When rhombohedral YBi(BO3)2 (space group No. 148) is calculated with r2SCAN, the shear modulus is 53 GPa and the Young's modulus is 140 GPa. We ran r2SCAN on cubic TiO2 (space group No. 221) and found that its energy of formation is -3.25 eV per atom. Measurements on TiO2 (phase not stated) find a formation enthalpy of -944.7 kJ/mol (298 K). We ran r2SCAN on orthorhombic LiSiAsTe (space group No. 29) and found that its volume is 25.2 Å³ per atom. When the (10-13) surface of Ni2IrGa3 (space group P-3m1) (no spin) is calculated with r2SCAN, the surface energy is 1.18 J/m².